With PBEsol, we obtain for the L10 NiFe (101) surface (12.1 Å thick) a mean distance to the nearest neighbour of 2.447 Å, a distance between the film's outermost nuclei of 10.08 Å and a shortest distance between two atoms of 2.434 Å.